N-for-O substitution with H introduced near the bixbyite In2O3(001)/amorphous Al2O3 heterointerface, in bixbyite In2O3, 0.1 Å from interface 1 by HSE06 (remark: one site in one model; includes a wider rearrangement of the stack; the passivant doesn't stay bonded at the defect; not checked against measurements) → binding energy (positive if bound) relative to interstitial H 7.3 Å into the bixbyite In2O3 (Fermi level at the VBM of bixbyite In2O3) -0.21 eV